formula; symmetry; case; method; computed smallest direct gap [eV]
tetragonal BiVO4; P4/nbm, #125; (100)-oriented surface, slab thickness = 5.6 Å; DFT (PBEsol); 2.417